Q: What does HSE06 with r2SCAN's spin-orbit shift give for a vertical PbI2/WSi2N4 heterostructure of monolayers?
A: The calculated lower sheet's gap is 2.73 eV and the calculated upper sheet's gap is 2.54 eV.

Task: estimate the HSE06 + SOC result for the HgCdS (Hg fraction 0.5)–Hg0.375Zn0.625Se0.6875Te0.3125 heterointerface, strained to Hg0.0625Cd0.9375S (001).
Answer: electron barrier from the first layer into the second 0.469 eV, hole barrier from the first layer into the second -0.769 eV, calculated first layer's gap 1.16 eV and calculated second layer's gap 0.857 eV

Task: estimate the r2SCAN+rVV10 with HSE06 band edges result for cubic HfC(100)/zinc-blende BN(100) (remark: this method failed a lab check: a barrier's change between two metals on one substrate).
Answer: electron barrier 4.16 eV and hole barrier 1.63 eV

Task: estimate the r2SCAN+rVV10 with HSE06 band edges result for a vertical PtSSe/MoSi2N4 heterostructure of monolayers.
Answer: electron barrier from the lower sheet into the upper -0.284 eV